{"formula": "Ba2Zn2Sb2O", "sg": "P63/mmc", "xc": "HSE06 + spin-orbit coupling", "S (undoped, τ ∝ 1/DOS, 600 K) [uV/K]": 534, "S (undoped, τ ∝ 1/DOS, 900 K) [uV/K]": 304}
{"formula": "BO3Rh", "sg": "R-3c, #167", "xc": "r²SCAN + spin-orbit coupling", "remark": "The undoped crystal's own electrons and holes change the coefficient by 10 μV/K or more up to 10¹⁸ per cm³ at 900 K, and the second set's often at heavier doping and lower temperature too. Those values hang on the gap, and on giving electrons and holes the same relaxation time. r2SCAN usually makes a gap too narrow. HSE06 gives these bands a gap of 3.13 eV", "S (undoped, τ ∝ 1/DOS, 900 K) [uV/K]": -674}
{"formula": "half-Heusler ScPtSb", "sg": "F-43m", "xc": "HSE06 + spin-orbit coupling", "S (undoped, τ ∝ 1/DOS, 600 K) [uV/K]": 648, "S (undoped, τ ∝ 1/DOS, 900 K) [uV/K]": 436}
{"formula": "As2Se3", "sg": "P-1", "xc": "HSE06 + spin-orbit coupling", "S (undoped, τ ∝ 1/DOS, 900 K) [uV/K]": -60}
{"formula": "HfMg2N4Ti", "sg": "P2/m, #10", "xc": "HSE06 + spin-orbit coupling", "S (undoped, τ ∝ 1/DOS, 900 K) [uV/K]": -323}
{"formula": "Nb2O3 (niobium sesquioxide)", "sg": "R-3, #148", "xc": "r²SCAN + spin-orbit coupling", "remark": "The undoped crystal's own electrons and holes change the coefficient by 10 μV/K or more up to 10¹⁸ per cm³ at 300 K, up to 10²⁰ at 600 K and up to 10²⁰ at 900 K, and the second set's often at heavier doping and lower temperature too. Those values hang on the gap, and on giving electrons and holes the same relaxation time. r2SCAN usually makes a gap too narrow. HSE06 gives these bands a gap of 0.49 eV", "S (undoped, τ ∝ 1/DOS, 300 K) [uV/K]": 400, "S (undoped, τ ∝ 1/DOS, 600 K) [uV/K]": 207, "S (undoped, τ ∝ 1/DOS, 900 K) [uV/K]": 142}
{"formula": "cubic antiperovskite Ba3OSn", "xc": "r²SCAN + spin-orbit coupling", "remark": "The undoped crystal's own electrons and holes change the coefficient by 10 μV/K or more up to 10¹⁹ per cm³ at 300 K, up to 10²⁰ at 600 K and up to 10²⁰ at 900 K, and the second set's often at heavier doping and lower temperature too. Those values hang on the overlap, and on giving electrons and holes the same relaxation time. r2SCAN can close a real gap. HSE06 gives these bands a gap of 0.04 eV", "S (undoped, τ ∝ 1/DOS, 300 K) [uV/K]": 45, "S (undoped, τ ∝ 1/DOS, 600 K) [uV/K]": 61, "S (undoped, τ ∝ 1/DOS, 900 K) [uV/K]": 53}
{"formula": "Ag2CaO12V4", "sg": "P4/nbm, #125", "xc": "r²SCAN + spin-orbit coupling", "remark": "The holes are so heavy that they may hop rather than move in bands, which the calculation assumes", "S (undoped, τ ∝ 1/DOS, 900 K) [uV/K]": 324}
{"formula": "GeSi3", "sg": "P-4m2", "xc": "r²SCAN + spin-orbit coupling", "remark": "The undoped crystal's own electrons and holes change the coefficient by 10 μV/K or more up to 10¹⁸ per cm³ at 600 K and up to 10¹⁹ at 900 K, and the second set's often at heavier doping and lower temperature too. Those values hang on the gap, and on giving electrons and holes the same relaxation time. r2SCAN usually makes a gap too narrow. HSE06 gives these bands a gap of 0.89 eV", "S (undoped, τ ∝ 1/DOS, 300 K) [uV/K]": -272, "S (undoped, τ ∝ 1/DOS, 600 K) [uV/K]": -148, "S (undoped, τ ∝ 1/DOS, 900 K) [uV/K]": -67}
{"formula": "AgAuGa2Te4", "sg": "I-4, #82", "xc": "HSE06 + spin-orbit coupling", "S (undoped, τ ∝ 1/DOS, 300 K) [uV/K]": -959, "S (undoped, τ ∝ 1/DOS, 600 K) [uV/K]": -495, "S (undoped, τ ∝ 1/DOS, 900 K) [uV/K]": -328}
{"formula": "hexagonal GePd2", "xc": "r²SCAN + spin-orbit coupling", "remark": "The undoped crystal's own electrons and holes change the coefficient by 10 μV/K or more up to 10²¹ per cm³ at 300 K, up to 10²¹ at 600 K and up to 10²¹ at 900 K, and the second set's often at heavier doping and lower temperature too. Those values hang on the overlap, and on giving electrons and holes the same relaxation time. HSE06 gives these bands no gap", "S (undoped, τ ∝ 1/DOS, 300 K) [uV/K]": -4, "S (undoped, τ ∝ 1/DOS, 600 K) [uV/K]": -8, "S (undoped, τ ∝ 1/DOS, 900 K) [uV/K]": -12}
{"formula": "Cd2Hg2MgTe5", "sg": "I-4m2, #119", "xc": "HSE06 + spin-orbit coupling", "S (undoped, τ ∝ 1/DOS, 600 K) [uV/K]": -646, "S (undoped, τ ∝ 1/DOS, 900 K) [uV/K]": -426}
{"formula": "BaIn4Ir", "sg": "Pmma, #51", "xc": "r²SCAN + spin-orbit coupling", "remark": "The undoped crystal's own electrons and holes change the coefficient by 10 μV/K or more up to 10²⁰ per cm³ at 300 K, up to 10²¹ at 600 K and up to 10²¹ at 900 K, and the second set's often at heavier doping and lower temperature too. Those values hang on the overlap, and on giving electrons and holes the same relaxation time. HSE06 gives these bands no gap", "S (undoped, τ ∝ 1/DOS, 300 K) [uV/K]": -8, "S (undoped, τ ∝ 1/DOS, 600 K) [uV/K]": -15, "S (undoped, τ ∝ 1/DOS, 900 K) [uV/K]": -19}
{"formula": "pyrite-type magnesium ditelluride", "sg": "Pa-3, #205", "xc": "HSE06 + spin-orbit coupling", "S (undoped, τ ∝ 1/DOS, 900 K) [uV/K]": -56}
{"formula": "N2WZn", "sg": "P6_3mc, #186", "xc": "r²SCAN + spin-orbit coupling", "remark": "The undoped crystal's own electrons and holes change the coefficient by 10 μV/K or more up to 10¹⁹ per cm³ at 300 K, up to 10²⁰ at 600 K and up to 10²⁰ at 900 K, and the second set's often at heavier doping and lower temperature too. Those values, of which some even have their sign reversed, hang on the overlap, and on giving electrons and holes the same relaxation time. r2SCAN can close a real gap. HSE06 gives these bands a gap of 0.35 eV", "S (undoped, τ ∝ 1/DOS, 300 K) [uV/K]": 31, "S (undoped, τ ∝ 1/DOS, 600 K) [uV/K]": 38, "S (undoped, τ ∝ 1/DOS, 900 K) [uV/K]": 45}
{"formula": "Al4C4Th", "sg": "I4/m, #87", "xc": "HSE06 + spin-orbit coupling", "S (undoped, τ ∝ 1/DOS, 300 K) [uV/K]": 14, "S (undoped, τ ∝ 1/DOS, 600 K) [uV/K]": -140, "S (undoped, τ ∝ 1/DOS, 900 K) [uV/K]": -174}
{"formula": "GePtZr", "sg": "Pnma, #62", "xc": "r²SCAN + spin-orbit coupling", "remark": "The undoped crystal's own electrons and holes change the coefficient by 10 μV/K or more up to 10²⁰ per cm³ at 300 K, up to 10²¹ at 600 K and up to 10²¹ at 900 K, and the second set's often at heavier doping and lower temperature too. Those values, of which some even have their sign reversed, hang on the overlap, and on giving electrons and holes the same relaxation time. HSE06 gives these bands no gap", "S (undoped, τ ∝ 1/DOS, 300 K) [uV/K]": -18, "S (undoped, τ ∝ 1/DOS, 600 K) [uV/K]": -34, "S (undoped, τ ∝ 1/DOS, 900 K) [uV/K]": -34}
{"formula": "GaSnSr", "sg": "P6_3/mmc, #194", "xc": "HSE06 + spin-orbit coupling", "S (undoped, τ ∝ 1/DOS, 300 K) [uV/K]": 26, "S (undoped, τ ∝ 1/DOS, 600 K) [uV/K]": 31, "S (undoped, τ ∝ 1/DOS, 900 K) [uV/K]": 26}
{"formula": "K2P3", "sg": "Fmmm", "xc": "r²SCAN + spin-orbit coupling", "remark": "The undoped crystal's own electrons and holes change the coefficient by 10 μV/K or more up to 10¹⁸ per cm³ at 900 K, and the second set's often at heavier doping and lower temperature too. Those values hang on the gap, and on giving electrons and holes the same relaxation time. r2SCAN usually makes a gap too narrow. HSE06 gives these bands a gap of 1.28 eV", "S (undoped, τ ∝ 1/DOS, 600 K) [uV/K]": -129, "S (undoped, τ ∝ 1/DOS, 900 K) [uV/K]": -13}
{"formula": "AlPt2SbZr2", "sg": "I-42d, #122", "xc": "r²SCAN + spin-orbit coupling", "remark": "The undoped crystal's own electrons and holes change the coefficient by 10 μV/K or more up to 10¹⁸ per cm³ at 900 K, and the second set's often at heavier doping and lower temperature too. Those values hang on the gap, and on giving electrons and holes the same relaxation time. HSE06 gives these bands a gap of 1.33 eV", "S (undoped, τ ∝ 1/DOS, 600 K) [uV/K]": -486, "S (undoped, τ ∝ 1/DOS, 900 K) [uV/K]": -375}
{"formula": "cubic sodium bismuthide", "xc": "HSE06 + spin-orbit coupling", "S (undoped, τ ∝ 1/DOS, 300 K) [uV/K]": -70, "S (undoped, τ ∝ 1/DOS, 600 K) [uV/K]": -59, "S (undoped, τ ∝ 1/DOS, 900 K) [uV/K]": -45}
{"formula": "SrSi2", "sg": "P4332", "xc": "r²SCAN + spin-orbit coupling", "remark": "The undoped crystal's own electrons and holes change the coefficient by 10 μV/K or more up to 10²⁰ per cm³ at 300 K, up to 10²⁰ at 600 K and up to 10²⁰ at 900 K, and the second set's often at heavier doping and lower temperature too. Those values hang on the overlap, and on giving electrons and holes the same relaxation time. r2SCAN can close a real gap. HSE06 gives these bands a gap of 0.05 eV", "S (undoped, τ ∝ 1/DOS, 300 K) [uV/K]": 91, "S (undoped, τ ∝ 1/DOS, 600 K) [uV/K]": 72, "S (undoped, τ ∝ 1/DOS, 900 K) [uV/K]": 73}
{"formula": "As2LaO2YZn2", "sg": "P4mm, #99", "xc": "r²SCAN + spin-orbit coupling", "remark": "The undoped crystal's own electrons and holes change the coefficient by 10 μV/K or more up to 10¹⁸ per cm³ at 900 K, and the second set's often at heavier doping and lower temperature too. Those values hang on the gap, and on giving electrons and holes the same relaxation time. r2SCAN usually makes a gap too narrow. HSE06 gives these bands a gap of 1.48 eV", "S (undoped, τ ∝ 1/DOS, 600 K) [uV/K]": -730, "S (undoped, τ ∝ 1/DOS, 900 K) [uV/K]": -509}
{"formula": "La4N2S3", "sg": "C2/m, #12", "xc": "r²SCAN + spin-orbit coupling", "S (undoped, τ ∝ 1/DOS, 900 K) [uV/K]": -786}